## SOCl2 adsorbed on bare monoclinic ZrO2(-111), coverage 0.75 per nm², intact
r2SCAN+rVV10 results
remark: at best metastable, as a reacted form is lower in r2SCAN+rVV10
shortest bond from adsorbate Cl to surface Zr: 2.68 Å
shortest bond from adsorbate O to surface Zr: 2.25 Å
shortest bond from adsorbate S to surface O: 1.69 Å
largest change in S-Cl bond length on adsorption: 0.309 Å
largest change in S-O bond length on adsorption: 0.062 Å